| compound | space group | system | lab value | method | remark | result |
|---|---|---|---|---|---|---|
| orthorhombic Fe3Ni | Cmmm | - | - | PBEsol+DMFT | - | largest screened d-shell local moment in the paramagnetic phase 1.887 Bohr magnetons; largest instantaneous d-shell magnetic moment 2.392 Bohr magnetons |
| trigonal RbPdAu3C6N6 | P312 | - | - | PBEsol | - | cell volume per atom 19.0 Å³ per atom |
| Al8PAs3Sb4 | C2 | - | - | r2SCAN | - | hole effective mass mh* harmonically averaged over directions 0.280 mₑ |
| tetragonal LaPtPb2Si | I4mm | - | - | HSE12 | - | theoretical electronic band gap 0.00 eV |
| cubic Nb6InGa | Pm-3 | -1.2% uniaxial strain parallel to [111] | - | PBEsol | doubtful: the cells may differ in a second way, such as a distortion that only some of them made, so their differences needn't come from the stated change | DOS near EF (about ±0.2 eV) 1.391 states/eV per atom; E_strain 0.474 meV atom⁻¹ |
| Sc2NiIn8 | P4/mmm | - | - | LDA | - | DOS near EF (about ±0.4 eV) 0.438 states/eV per atom |
| monoclinic C8H2Cl4O4 | C2/m | at a pressure of 6 GPa | - | r2SCAN+D3(BJ) | doubtful | CBM effective mass 1.99 mₑ |
| MoB | I41/amd | at 2 GPa | MoB (α, I41/amd) at ambient pressure: band gap = 0 eV (metallic, no gap) | PBEsol | - | theoretical electronic band gap 0.00 eV |
| trigonal Hg8SSe7 | P3m1 | - | - | SevenNet-0 (machine-learned potential) | - | cell volume per atom 30.4 Å³ per atom |
| MgGaSiN3 | Cc | -1% biaxial strain in the (001) plane | - | PBEsol | - | E_strain 2.806 meV atom⁻¹; direction-averaged in-plane stress σip (positive for tension) -4.126 GPa |
| monoclinic C8H7SbO2 | P21 | - | - | rVV10 | - | CBM effective mass 2.13 mₑ |
| rhombohedral BaPbI | R-3m | - | - | rev-vdW-DF2 | - | G_VRH 7.81 GPa; modulus of elasticity (Hill average) 20.40 GPa; second-order elastic constant C11 34.20 GPa; second-order elastic constant C12 18.02 GPa; second-order elastic constant C13 12.36 GPa; second-order elastic constant C33 17.57 GPa |